First-principles data

At the r2SCAN+rVV10 level, amorphous SiCN (atomic ratio Si:C:N = 21:63:16, 2.196 g/cm3) (remark: a learned potential made the glass; this method failed its lab check; its conductivities tend to be low) shows a Allen-Feldman thermal conductivity (600 K) of 1.52 W/(m K).
At the r2SCAN+rVV10 level, amorphous TaHfTiGeOx (Ta:Hf:Ti:Ge = 31:28:21:20) (remark: a learned potential made the glass) shows a harmonic heat capacity (500 K) of 0.417 J/(g K) and a harmonic heat capacity (600 K) of 0.433 J/(g K).
At the r2SCAN with HSE06's shift level, amorphous Ge–As–Se (16 at.% Ge, 31 at.% As and 53 at.% Se) (remark: a learned potential made the glass; this method failed a lab check: Tauc gap, between like materials) shows a calculated Tauc gap of 1.520 eV.
According to r2SCAN+rVV10, amorphous hafnium zirconium silicon oxide (Zr/(Hf+Zr+Si) = 0.28, Si/(Hf+Zr+Si) = 0.12) (remark: a learned potential made the glass) has a harmonic heat capacity (100 K) of 0.132 J/(g K), a harmonic heat capacity (150 K) of 0.201 J/(g K), a harmonic heat capacity (200 K) of 0.256 J/(g K), a harmonic heat capacity (250 K) of 0.297 J/(g K), a harmonic heat capacity (300 K) of 0.328 J/(g K) and a harmonic heat capacity (400 K) of 0.368 J/(g K).
At the r2SCAN+rVV10 level, amorphous Ge–As–Se–S (23 at.% Ge, 7 at.% As, 39 at.% Se and 31 at.% S) (remark: a learned potential made the glass) shows a harmonic heat capacity (500 K) of 0.385 J/(g K) and a harmonic heat capacity (600 K) of 0.389 J/(g K).
At the HSE level, amorphous Mg-Si-O-N (cation ratio Mg:Si = 50:50, N/(N+O) = 0.07) (remark: a learned potential made the glass) shows a calculated gap with tail states of 4.817 eV.
According to r²SCAN, amorphous Mo49Si29Al22 (remark: a learned potential made the glass) has a harmonic heat capacity (500 K) of 0.389 J/(g K) and a harmonic heat capacity (600 K) of 0.395 J/(g K).
At the r²SCAN level, amorphous Ga–Sb–Te–Se (20 at.% Ga, 21 at.% Sb, 10 at.% Te and 49 at.% Se) (remark: a learned potential made the glass) shows a static dielectric constant of 18.959.
According to r2SCAN+rVV10, amorphous Si0.529N0.471:H (32 at.% H, 2.284 g/cm3) (remark: a learned potential made the glass) has a Young's modulus of 115.898 GPa, a mean bond length of 1.789 Å, a formation energy of -0.588 eV/atom and a pressure of 0.609 GPa.
At the r2SCAN+rVV10 level, amorphous GeSbTe (atomic ratio Ge:Sb:Te = 14.3:28.6:57.1) (remark: a learned potential made the glass) shows a mean Born charge (Ge) of 2.33 e, a mean Born charge (Sb) of 3.43 e and a mean Born charge (Te) of -2.30 e.
According to r2SCAN+rVV10, amorphous Ge17Se55Te28 (remark: a learned potential made the glass) has a harmonic heat capacity (500 K) of 0.268 J/(g K) and a harmonic heat capacity (600 K) of 0.269 J/(g K).
According to r2SCAN+rVV10, amorphous Si59P27Al14 oxide (remark: a learned potential made the glass) has an electronic dielectric constant of 2.24 and a static dielectric constant of 4.25.